Computed values

1. MgMo2O4 (Fd-3m), double counting: following, kelvin: 600: r2SCAN+DMFT at 600 K magnetic ions' share of the states at the poorer edge of the gap by DMFT, taken as 0 if there is no gap or a wide band sets it 0.00 %
2. Fe5Ge2 (C2/m), double counting: fixed, kelvin: 600: r2SCAN+DMFT at 600 K with a fixed double counting magnetic ions' share of the states at the poorer edge of the gap by DMFT, taken as 0 if there is no gap or a wide band sets it 0.00 %
3. FeIr intermetallic (Pm$\bar{3}$m, #221), double counting: fixed, kelvin: 1200: r2SCAN+DMFT at 1200 K with a fixed double counting magnetic ions' share of the states at the poorer edge of the gap by DMFT, taken as 0 if there is no gap or a wide band sets it 0.00 %
4. Fe$_5$Si$_2$B (I4/mcm, #140), double counting: fixed, kelvin: 600: r2SCAN+DMFT at 600 K with a fixed double counting magnetic ions' share of the states at the poorer edge of the gap by DMFT, taken as 0 if there is no gap or a wide band sets it 0.00 %
5. tenorite (cupric oxide), double counting: following, kelvin: 600: r2SCAN+DMFT at 600 K magnetic ions' share of the states at the poorer edge of the gap by DMFT, taken as 0 if there is no gap or a wide band sets it 57 %
6. Heusler Co$_2$ZrSn, double counting: fixed, kelvin: 600: r2SCAN+DMFT at 600 K with a fixed double counting magnetic ions' share of the states at the poorer edge of the gap by DMFT, taken as 0 if there is no gap or a wide band sets it 0.00 %
7. cobalt (Co) (Fm$\bar{3}$m, #225), double counting: fixed, kelvin: 600: r2SCAN+DMFT at 600 K with a fixed double counting magnetic ions' share of the states at the poorer edge of the gap by DMFT, taken as 0 if there is no gap or a wide band sets it 0.00 %
8. Fe$_5$Ni$_6$Ge (iron nickel germanide) (Immm, #71), double counting: fixed, kelvin: 600: r2SCAN+DMFT at 600 K with a fixed double counting magnetic ions' share of the states at the poorer edge of the gap by DMFT, taken as 0 if there is no gap or a wide band sets it 0.00 %
9. L12 MnPt$_3$ (Pm$\bar{3}$m, #221), double counting: fixed, kelvin: 600: r2SCAN+DMFT at 600 K with a fixed double counting magnetic ions' share of the states at the poorer edge of the gap by DMFT, taken as 0 if there is no gap or a wide band sets it 0.00 %
10. AlB2-type MnB2 (P6/mmm), double counting: fixed, kelvin: 600: r2SCAN+DMFT at 600 K with a fixed double counting magnetic ions' share of the states at the poorer edge of the gap by DMFT, taken as 0 if there is no gap or a wide band sets it 0.00 %
11. eight-layer shifted hexagonal perovskite Ba$_8$CoNb$_6$O$_{24}$, double counting: following, kelvin: 600: r2SCAN+DMFT at 600 K magnetic ions' share of the states at the poorer edge of the gap by DMFT, taken as 0 if there is no gap or a wide band sets it 0.00 %
12. full-Heusler Rh$_2$MnSn, double counting: fixed, kelvin: 600: r2SCAN+DMFT at 600 K with a fixed double counting magnetic ions' share of the states at the poorer edge of the gap by DMFT, taken as 0 if there is no gap or a wide band sets it 0.00 %